r2SCAN+rVV10 run on single W adatom on C-covered Pt(111) (θ_C = 0.25 ML) (remark: this method missed its lab check on metal adatoms; the program warned about an electronic state; the added element's arrangement is assumed) finished: adsorption energy from the free atom (negative if bound) = -6.209 eV
optB86b-vdW on r2SCAN geometries run on zirconium silicide (ZrSi2) in Cmcm, orthorhombic, Pd impurity, element-rich limits at μi = μi(pure element) or where a vacancy formation energy reaches zero, other compounds neglected (remark: not checked against measurements) finished: equilibrium activation energy of diffusion as an interstitial, from its most stable site (Zr-rich) = 3.96 eV, equilibrium activation energy of diffusion as an interstitial, from its most stable site (Si-rich) = 2.95 eV
r2SCAN+rVV10 run on 3-atom Zn cluster on a single sheet of h-BN, most stable isomer not lying flat on the surface finished: shortest Zn-Zn distance within the cluster = 2.72 Å, shortest distance to a surface N atom = 3.44 Å, net Bader charge on the cluster = 0.04 e, net Hirshfeld spin moment on the cluster = 0.0 μB, adhesion energy against the free cluster frozen in this shape (positive if bound) = 0.29 eV
optB88-vdW//rev-vdW-DF2 run on the reaction HI* → H* + I* on Ru(0001) precovered with 2.9 CH2CHCH2 per nm², 1.02 nm² cell (remark: the same calculation in rev-vdW-DF2 missed its lab check on clean surfaces' barriers; the clean surface's value is doubtful) finished: energy of the transition state less that on the clean surface, both relative to the gas = 0.11 eV